DFT results

formula; space group; case; method; remark; density of states within about 0.2 eV of the Fermi energy [states/eV per atom]; average band velocity magnitude at EF [10⁵ m/s]
ordered AuMg0.5Zn0.5; No. 123; on the lattice of Au2AgZn; DFT (LDA); doubtful: it relaxed to a cell whose proportions differ from the given one's by over 8%; 0.250; 11.60